Simulation summary

When YFeW2O8 (space group P-1) is calculated with r2SCAN+U, the volume is 12 Å³ per atom.
We ran DFT-r2SCAN on trigonal ZnGeTeO₆ (space group P3̄1c) and found that its energy above hull is 9 meV/atom, its cohesive energy is 4.17 eV/atom, its density is 6.19 g/cm³ and its formation energy with spin-orbit coupling is -1.426 eV/atom.
We ran DFT-r2SCAN on monoclinic SrCuIn intermetallic (space group P2₁/m) and found that its states at the Fermi level per eV per atom of its element (Sr 4d) is 0.53, its states at the Fermi level per eV per atom of its element (Cu 3d) is 0.11, its states at the Fermi level per eV per atom of its element (In 5s) is 0.034 and its states at the Fermi level per eV per atom of its element (In 5p) is 0.74.
We ran DFT-r2SCAN on monoclinic Ca₂Rh₂In₃Sn intermetallic (space group Cm) and found that its field gradient Vzz (Sn) is 13.2 ×10²¹ V/m² and its field gradient's asymmetry (Sn) is 0.23.
We ran r2SCAN+rVV10 on monoclinic Ba₄RhI₂Cl (space group P2/m) and found that its unscreened plasma energy of free electrons is 2.31 eV, its least unscreened plasma energy over polarisations is 1.08 eV, its lowest plasmon is 17.47 eV, its sunlight absorbed by an opaque piece is 70 %, its daylight through a 10 nm film is 57 % and its width of hyperbolic range is 0.46 eV.
We ran DFT-r2SCAN on orthorhombic PdCuAu₅ intermetallic (space group Cmmm) and found that its volume is 18 Å³ per atom.
We ran r2SCAN+rVV10 on orthorhombic K₂LiGaBi₂ intermetallic (space group Ibam) and found that its formation energy is -0.5 eV per atom.
We ran DFT-r2SCAN on orthorhombic HgZn₂S₃ (mercury zinc sulfide) (space group Fdd2) and found that its mean Bader basin volume (Hg) is 24.1 Å³, its mean Bader basin volume (Zn) is 13.3 Å³ and its mean Bader basin volume (S) is 26.0 Å³.